Calculated properties

crystal	case	functional	remark	¹⁷O NMR quadrupolar coupling parameter C_Q [MHz]
InGaZnO₄ quenched into the amorphous state at 270 K ps⁻¹	O atom (bonded to 2 In and 2 Zn at 1.98 to 2.42 Å), pristine structure from quench run 4	HSE06 on r²SCAN geometries	such values missed their lab check; a learned potential made the glass	4.06